According to PBE, trigonal ordered In0.25Ga0.75P (P3m1, #156) has a D_calc of 4.184 g/cm3, a mean nearest-neighbour (NN) spacing of 2.408 Å, an a-axis length of 3.960 Å, a c of 13.09 Å and a mean distance between the phosphorus site and the 4 closest atoms of 2.436 Å. According to rev-vdW-DF2, tetragonal SnCdTe2 (P4mm, #99) has a D_calc of 6.305 g/cm3, a mean nearest-neighbour (NN) spacing of 2.968 Å, an a-axis length of 5.612 Å, a c of 4.067 Å and a mean distance between the tellurium site and the 4 closest atoms of 3.035 Å. According to PBE, tetragonal ordered Ga0.5Al0.5Bi (P-4m2, #115) has a D_calc of 6.375 g/cm3, a mean nearest-neighbour (NN) spacing of 2.791 Å, an a-axis length of 4.568 Å, a c of 6.424 Å and a mean distance between the bismuth site and the 4 closest atoms of 2.792 Å. According to PBEsol, tetragonal TiAl2MgO6 (P4/mmm, #123) has a D_calc of 3.963 g/cm3, a mean nearest-neighbour (NN) spacing of 1.937 Å, an a-axis length of 3.581 Å, a c of 7.259 Å and a mean distance between the magnesium site and the 12 closest atoms of 2.647 Å. According to PBEsol, FeMnB8 (P2/m) has a D_calc of 4.606 g/cm3, a mean nearest-neighbour (NN) spacing of 1.764 Å, an a-axis length of 4.527 Å, a b lattice parameter of 2.966 Å, a c of 5.296 Å and a cell angle beta (conventional cell) of 90.05 deg. According to PBE, monoclinic NiTi2HfSi4 (Pm, #6) has a D_calc of 6.236 g/cm3, a mean nearest-neighbour (NN) spacing of 2.461 Å, an a-axis length of 5.099 Å, a b lattice parameter of 3.701 Å, a c of 6.324 Å and a cell angle beta (conventional cell) of 96.48 deg. At the PBEsol level, orthorhombic ordered HgSnS0.5Te1.5 (Pmmm, #47) shows a D_calc of 8.056 g/cm3, a mean nearest-neighbour (NN) spacing of 2.918 Å, an a-axis length of 4.194 Å, a b lattice parameter of 6.140 Å, a c of 8.433 Å and a mean distance between the mercury site and the 6 closest atoms of 3.006 Å. According to PBEsol, cubic ZnBa2TeO6 (Fm-3m, #225) (biaxially strained by -2% in the (001) plane) has a D_calc of 7.037 g/cm3, a mean nearest-neighbour (NN) spacing of 2.131 Å, a shortest O–neighbor distance in the first coordination shell of 1.942 Å, a maximum distance from O to its first-shell neighbors of 2.230 Å and a strain component in the direction normal to (001) of 2.625 %. At the PBE level, tetragonal ordered Ta0.5Nb0.5Se4 (P422, #89) shows a D_calc of 6.455 g/cm3, a mean nearest-neighbour (NN) spacing of 2.601 Å, an a-axis length of 5.997 Å, a c of 6.479 Å and a mean distance between the selenium site and the 5 closest atoms of 2.810 Å. Measurements on ZnSe (sphalerite, F-43m) find a density of 5.264 g/cm³. According to LDA, NaCl-type zinc monoselenide has a D_calc of 6.803 g/cm3, a mean nearest-neighbour (NN) spacing of 2.602 Å, an a-axis length of 5.204 Å and a minimum Zn–neighbor distance d_min of 2.602 Å. At the PBE level, SnGeSe2 (R-3m) shows a D_calc of 5.785 g/cm3, a mean nearest-neighbour (NN) spacing of 2.893 Å, an a-axis length of 4.133 Å, a c of 20.33 Å and a mean distance between the selenium site and the 6 closest atoms of 2.928 Å. Experimentally, BiSe (hexagonal, P-3m1) has a density of 8.4 g/cm³. According to PBE+D3(BJ), BiSe (P63/mmc) has a D_calc of 8.941 g/cm3, a mean nearest-neighbour (NN) spacing of 3.052 Å, an a-axis length of 3.832 Å, a c of 8.412 Å and a minimum Bi–neighbor distance d_min of 3.052 Å. At the PBE level, rhombohedral SnInPd5 (R3m, #160) shows a D_calc of 10.12 g/cm3, a mean nearest-neighbour (NN) spacing of 2.682 Å, an a-axis length of 4.503 Å, a c of 21.45 Å and a mean distance between the indium site and the 13 closest atoms of 2.981 Å. At the rev-vdW-DF2 level, rhombohedral ordered Sc2Se0.5Te2.5 (R-3m, #166) shows a D_calc of 5.284 g/cm3, a mean nearest-neighbour (NN) spacing of 2.853 Å, an a-axis length of 4.038 Å, a c of 59.87 Å and a mean distance between the scandium site and the 6 closest atoms of 2.886 Å. According to PBEsol, Ta3CN2 (Imm2) has a D_calc of 14.05 g/cm3, a mean nearest-neighbour (NN) spacing of 2.086 Å, an a-axis length of 5.820 Å, a b lattice parameter of 9.007 Å and a c of 5.258 Å. In the lab, CoFe (phase not stated) shows a density of 8.3 g/cm³ (Permendur, nominal 50% Co). According to PBE, CoFe (R-3m) has a D_calc of 8.309 g/cm3, a mean nearest-neighbour (NN) spacing of 2.519 Å, an a-axis length of 2.544 Å, a c of 12.28 Å and a minimum Co–neighbor distance d_min of 2.519 Å. At the r²SCAN+D3(BJ) level, hexagonal GaNaS2 (P-6m2, #187) shows a D_calc of 2.679 g/cm3, a mean nearest-neighbour (NN) spacing of 2.451 Å, an a-axis length of 3.663 Å, a c of 16.73 Å and a mean distance between the sodium site and the 4 closest atoms of 2.811 Å. At the PBEsol level, Rb2BrI (P4/mmm) shows a D_calc of 3.505 g/cm3, a mean nearest-neighbour (NN) spacing of 3.550 Å, an a-axis length of 5.020 Å, a c of 7.101 Å and a mean distance between the rubidium site and the 6 closest atoms of 3.550 Å. At the PBEsol level, orthorhombic AlC2N (Pmm2, #25) shows a D_calc of 3.310 g/cm3, a mean nearest-neighbour (NN) spacing of 1.659 Å, an a-axis length of 2.693 Å, a b lattice parameter of 2.797 Å, a c of 4.329 Å and a mean distance between the aluminum site and the 4 closest atoms of 1.893 Å. According to PBEsol, trigonal MgCaLi2AsPO8 (P3, #143) has a D_calc of 3.405 g/cm3, a mean nearest-neighbour (NN) spacing of 1.759 Å, an a-axis length of 5.050 Å, a c of 6.893 Å and a mean distance between the calcium site and the 12 closest atoms of 2.787 Å. According to PBE, hexagonal ZrSiC2 (P63mc, #186) has a D_calc of 4.408 g/cm3, a mean nearest-neighbour (NN) spacing of 1.964 Å, an a-axis length of 3.377 Å, a c of 10.93 Å and a mean distance between the zirconium site and the 4 closest atoms of 2.151 Å. At the PBEsol level, tetragonal Sn2PbBaO6 (I4mm, #107) shows a D_calc of 8.113 g/cm3, a mean nearest-neighbour (NN) spacing of 2.175 Å, an a-axis length of 5.808 Å, a c of 8.226 Å and a mean distance between the tin site and the 5 closest atoms of 2.053 Å. At the PBE level, K4SnS4 (P-43m) (-0.75% biaxial strain in the (001) plane) shows a D_calc of 2.375 g/cm3, a mean nearest-neighbour (NN) spacing of 2.790 Å, a shortest Sn–neighbor distance in the first coordination shell of 2.431 Å, a maximum distance from Sn to its first-shell neighbors of 2.431 Å and a strain component in the direction normal to (001) of 0.525 %. According to r2SCAN, monoclinic VTi2HfSi8 (Pm, #6) has a D_calc of 5.288 g/cm3, a mean nearest-neighbour (NN) spacing of 2.493 Å, an a-axis length of 7.052 Å, a b lattice parameter of 3.573 Å, a c of 7.076 Å and a cell angle beta (conventional cell) of 104.4 deg.